Computed values

- Ti6TaIn5 in Cmmm, (010) surface, 19.7 Å film: OFR2 N(E) within ~0.2 eV of E$_{F}$ 1.068 states/eV per atom
- NiAgIn$_{2}$ intermetallic in Imm2, no. 44, (100) face, film thickness 8.8 Å: DFT-LDA N(E) within ~0.2 eV of E$_{F}$ 0.464 states/eV per atom